an optimally tuned hybrid (PBE-based, with a spin-orbit correction) predicts that orthorhombic TiCdCs<sub>2</sub>Se<sub>4</sub> (Fddd, No. 70) has a theoretical E<sub>g</sub>^dir − E<sub>g</sub> (optimally tuned hybrid) of 0.01 eV.
r2SCAN predicts that tetragonal AlRh<sub>4</sub>LiGe<sub>2</sub> (P4/mmm, No. 123) has an E<sub>form</sub> of -0.7 eV atom⁻¹.
r2SCAN gives α-AlNa<sub>3</sub>F<sub>6</sub> a static dielectric constant ε<sub>0</sub> of 6. Measurements on it find a static permittivity of 6 (bulk value).
r2SCAN gives LiHgBi (F-43m) a formation energy with respect to competing phases of 13 meV atom⁻¹ and a density of states at the Fermi level of 0.12 per eV per atom.
r2SCAN predicts that CaPdSn2 (Cmcm) has an E<sub>form</sub> of -0.7 eV atom⁻¹.
r2SCAN predicts that orthorhombic CaLiGe<sub>2</sub> (Pnma, No. 62) has an E<sub>form</sub> of -0.6 eV atom⁻¹.
HSE06 predicts that hexagonal BeNaSb (P6<sub>3</sub>/mmc, No. 194) (remark: without LO-TO splitting) has a top zone-centre optical mode of 540 cm⁻¹.
HSE06 gives orthorhombic HgTl<sub>2</sub>Br<sub>4</sub> (Pbam, No. 55) a theoretical bandgap energy of 2.6 eV.